HSEsol run on AgBa2 (P31m, trigonal), neutral missing Ag atom (V_Ag) (site 1 of 2), simulation box of 27 atoms finished: density of states within about 0.4 eV of the Fermi level = 0.932 states/eV per atom
r²SCAN+SOC run on Nb4O5 (P4_2/nmc, tetragonal), Lu at the Nb position (Lu_Nb), substitution level 1/16 finished: density of states within about 0.4 eV of the Fermi level = 0.278 states/eV per atom